DFT results

a-InGaZnO4 cooled at a rate of 270 × 10¹² K/s, O atom (bonded to 2 In and 1 Ga; 2.53 Å from the defect) at an O vacancy holding two H (charge +2; as one H on metal and a hydroxyl; the missing O was bonded to 2 In, 1 Ga and 1 Zn; nearest metals Ga at 1.7 Å, Zn at 2.2 Å, In at 2.3 Å, In at 2.3 Å and In at 3.7 Å)
functional: r2SCAN
remark: not checked against measurements; a learned potential made the glass; without the cell's charged background, about 0.2 eV higher per unit of positive charge; with the core hole its sign may differ
O 1s XPS binding energy shift (initial-state approximation) referenced to the mean of all O sites in the defect-free film: 0.66 eV
ΔE_B(O 1s, initial state) with respect to the same site in the defect-free cell: 0.61 eV

a-InZnO (In:Zn = 1:3), O atom (bonded to 3 Zn; 3.81 Å from the defect) at interstitial H (charge -1; as H on metal; nearest metals Zn at 1.7 Å, In at 1.9 Å, Zn at 2.6 Å, Zn at 2.8 Å and Zn at 3.2 Å)
functional: r2SCAN
remark: not checked against measurements; a learned potential made the glass; usually not the lowest form at this charge; without the cell's charged background, about 0.2 eV higher per unit of positive charge; with the core hole its sign may differ
O 1s XPS binding energy shift (initial-state approximation) referenced to the mean of all O sites in the defect-free film: -0.63 eV
ΔE_B(O 1s, initial state) with respect to the same site in the defect-free cell: -0.13 eV

In-Ga-Zn oxide (amorphous, 1:3:2 metal atomic ratio), O atom (bonded to 2 Ga; to 2 Ga and 1 Zn without the defect; 1.47 Å from the defect) at interstitial H (charge -1; as a hydroxyl; nearest metals Zn at 2.2 Å, Ga at 2.5 Å, Ga at 2.7 Å, In at 2.8 Å and Ga at 3.0 Å)
functional: r2SCAN
remark: not checked against measurements; a learned potential made the glass; it may ionize in a larger cell; metals trap two of the electrons, and in HSE06 such forms are almost never as stable as charge +1; includes a lasting rearrangement of the glass; without the cell's charged background, about 0.2 eV higher per unit of positive charge; with the core hole its sign may differ
O 1s XPS binding energy shift (initial-state approximation) referenced to the mean of all O sites in the defect-free film: -0.49 eV
ΔE_B(O 1s, initial state) with respect to the same site in the defect-free cell: -0.34 eV

In-Ga-Zn oxide (amorphous, 2:1:3 metal atomic ratio), O atom (bonded to 1 In and 3 Zn; 3.97 Å from the defect) at an O vacancy holding one H (charge +1; as H on metal; the missing O was bonded to 2 In and 2 Zn; nearest metals In at 1.9 Å, Zn at 1.9 Å, In at 2.4 Å, Zn at 2.4 Å and Zn at 3.7 Å)
functional: r2SCAN
remark: not checked against measurements; a learned potential made the glass; without the cell's charged background, about 0.2 eV higher per unit of positive charge; with the core hole its sign may differ
O 1s XPS binding energy shift (initial-state approximation) referenced to the mean of all O sites in the defect-free film: -0.71 eV
ΔE_B(O 1s, initial state) with respect to the same site in the defect-free cell: -0.06 eV